formula	case	method	remark	E$_{ads}$ (negative for stable adsorption) [eV]
MeCHO adsorbed on amorphous SiO2 with 2.1 OSiMe3 and 2.1 OH per nm²	associative (non-dissociative) adsorption at 0.69 nm⁻²	r2SCAN+rVV10	not checked against measurements; distant slab atoms move, so it may depend on the cell's size; one small patch, and a learned potential made the glass; the surface is metastable, as it has a lower form; at best metastable, as a reacted form is lower in r2SCAN+rVV10	-0.62